Formula & Space group & Case & Method & Remark & Result \\
\hline
(10-10) CsKNa2Te2 surface & P-3m1, no. 164 & 18.5 Å slab & HSE06 & - & ⟨dNN⟩ 3.249 angstrom; geometric slab thickness excluding atomic radii 17.06 angstrom; smallest interatomic separation 2.913 angstrom \\
CsRb3Pd2H8 & P-4 & - & r²SCAN & - & mass per unit volume 3.303 g/cm^3; ⟨dNN⟩ 2.036 angstrom; a 5.959 angstrom; lattice constant c 8.640 angstrom; average distance from Cs to its 8 nearest neighbors 3.100 angstrom; average distance from Rb to its 8 nearest neighbors 3.018 angstrom \\
Ba4HfO6 & R-3c, no. 167 & Hf-site Ta, 1 of 4 replaced & GGA-PBEsol & - & net spin magnetisation per cell 1 Bohr magnetons; largest single-site spin moment (m_max) 0.081 Bohr magnetons \\
(110) TiTaMoRh surface & F-43m, no. 216 & 11.1 Å slab & HSE06 & - & average DOS within approximately ±0.2 eV of the Fermi level 0.496 states/eV per atom \\
(110) ZrAg4 surface & I4/m, no. 87 & 4.6 Å slab & LDA & doubtful: it includes the strain energy of another functional's geometry & γ_surf 1.7 J m-2 \\
Sr5Bi3 & P6_3/mcm, no. 193 & Sr-site Y (3-fold site), 1 of 20 replaced & r²SCAN & - & a 9.678 angstrom; lattice constant c 7.549 angstrom; mean distance between the dopant and its 3 nearest neighbours 3.236 angstrom; change in cell volume per atom -1.443 % \\
Ag6Sn5 & C2/c, no. 15 & neutral Ag self-interstitial, Sn-rich case, periodic cell with 44 atoms & vdW-DF2 & doubtful: it includes the strain energy of another functional's geometry & E_f 0.7 eV \\
Sc4Ru3Si & P4/mmm, no. 123 & - & GGA-PBEsol & - & average DOS within approximately ±0.2 eV of the Fermi level 0.505 states/eV per atom; Hill shear modulus 62.47 GPa; VRH Young's modulus 163.3 GPa; elastic stiffness coefficient c11 230.2 GPa; elastic stiffness coefficient c12 102.0 GPa; elastic stiffness coefficient c13 96.82 GPa \\
HfTa5N6 & P-3m1, no. 164 & neutral N self-interstitial, 48-atom supercell, referenced to the pure elements & GGA-PBEsol & - & E_f 3.2 eV \\
L12 TiPt3 & Pm-3m & Ru substituting for Ti, 1 in 8 & GGA-PBEsol & doubtful & average DOS within approximately ±0.4 eV of the Fermi level 0.649 states/eV per atom \\
WCr & Imma & (001) surface, 8.5 Å film & HISS+SOC & - & electron work function 5.1 eV \\
Ba2Ga3Si & Fmmm, no. 69 & neutral vacancy on the Ga sublattice (site 1 of 2), 24-atom supercell, referenced to the pure elements & r2SCAN+D4+SOC & - & E_f 2.0 eV \\
W3IrPtAl3 & P3, no. 143 & - & HSE06 & - & enthalpy of formation -0.1 eV per atom \\
Ta2MoN3 & P-62m, no. 189 & - & GGA-PBEsol & - & B0 333 GPa \\
MoSi2-type Ti2Pd & - & Pd-site Fe, 1 of 9 replaced & AM05 & - & average DOS within approximately ±0.4 eV of the Fermi level 0.820 states/eV per atom \\
Ag3BiSe4 & I-42m, no. 121 & - & r²SCAN & - & a 6.105 angstrom; lattice constant c 12.16 angstrom \\